Simulation summary

With DFT (r2SCAN), we obtain for ScCoNiB$_2$ in I$\bar{4}$m2 an intraband plasma frequency of 5.32 eV, a v$_F$,rms of 5.52 ×10⁵ m/s, a ρλ of 10.0 ×10⁻¹⁶ Ω m², a minimum unscreened plasma frequency of 4.60 eV, a plasma frequency along the direction where it is highest of 6.53 eV and a resistivity scaling figure of merit ρλ for the best axis of 6.88 ×10⁻¹⁶ Ω m².
Calculations on C15H15N5O4 in P-1 with r2SCAN+rVV10 yield an avg. Bader vol. (C) of 9.6 Å³, an avg. Bader vol. (H) of 5.7 Å³, an avg. Bader vol. (O) of 15.1 Å³ and an avg. Bader vol. (N) of 11.6 Å³.
Calculations on Sc$_5$Ru in C2/m with DFT (r2SCAN) yield a d ln M/d ln V of 0.74 and a B of 65.9 GPa.
With DFT (r2SCAN), we obtain for Ba$_2$MnZrS$_6$ in P2$_1$/c a maximum local spin magnetic moment μ$_{spin}$ within a sphere of 3.17 Bohr magnetons and a total energy of the lowest non-AM ordering minus that of the lowest AM ordering of -0.4 meV per magnetic atom.